Calculated properties

compound; space group; system; method; result; measured
lonsdaleite (C); P63/mmc; -; PBEsol; "shear modulus (VRH average) 533.3 GPa; Hill-averaged Young's modulus 1148 GPa; c11 1218 GPa; c12 108.0 GPa; c13 18.94 GPa"; C (diamond, Fd-3m): shear modulus = 540 GPa, Young's modulus = 1000 GPa (298 K)
orthorhombic Pt3Ta2Se8; Pbam; -1% biaxial strain in the (001) plane; SevenNet-0+D3(BJ) (machine-learned potential); cell volume per atom 20.7 Å³/atom; -